- single tantalum atom on the (110) face of copper: transition-state theory on RPBE with r2SCAN+rVV10's prefactor (remark: the same calculation in r2SCAN+rVV10 missed its lab check on barriers; the adatom is metastable, as it's lower once it enters or rearranges the surface) k_hop,2 per path, second-easiest direction (T = 25 °C) 2.5e-22 s⁻¹, k_hop,2 per path, second-easiest direction (T = 100 °C) 1.8e-15 s⁻¹, k_hop,2 per path, second-easiest direction (T = 250 °C) 1.2e-07 s⁻¹, k_hop,2 per path, second-easiest direction (T = 400 °C) 0.0026 s⁻¹
- single ruthenium atom on the (211) face of tungsten: transition-state theory on RPBE with PBEsol's prefactor (remark: the same calculation in r2SCAN+rVV10 missed its lab check on barriers) k_hop,2 per path, second-easiest direction (T = 25 °C) 4.3e-16 s⁻¹, k_hop,2 per path, second-easiest direction (T = 100 °C) 1.5e-10 s⁻¹, k_hop,2 per path, second-easiest direction (T = 250 °C) 0.00031 s⁻¹, k_hop,2 per path, second-easiest direction (T = 400 °C) 0.99 s⁻¹
- Mn monomer on bare AlN(101̄0): transition-state theory on HSE06//r2SCAN+rVV10 with r2SCAN+rVV10's prefactor (remark: the same calculation in r2SCAN+rVV10 missed its lab check on barriers; the prefactor is assumed, and may be tenfold off) k_hop,2 per path, second-easiest direction (T = 25 °C) 1.4e-08 s⁻¹, k_hop,2 per path, second-easiest direction (T = 100 °C) 0.00016 s⁻¹, k_hop,2 per path, second-easiest direction (T = 250 °C) 7.3 s⁻¹, k_hop,2 per path, second-easiest direction (T = 400 °C) 2700 s⁻¹
- isolated H adatom on the clean p(2×2) buckled-dimer Si(100) surface: transition-state theory on PBEsol with r2SCAN+rVV10's prefactor (remark: the same calculation in r2SCAN+rVV10 missed its lab check on barriers; the search for paths was incomplete; the prefactor is assumed, and may be tenfold off) k_hop,2 per path, second-easiest direction (T = 25 °C) 1.5e-16 s⁻¹, k_hop,2 per path, second-easiest direction (T = 100 °C) 1e-10 s⁻¹, k_hop,2 per path, second-easiest direction (T = 250 °C) 0.00046 s⁻¹, k_hop,2 per path, second-easiest direction (T = 400 °C) 2.3 s⁻¹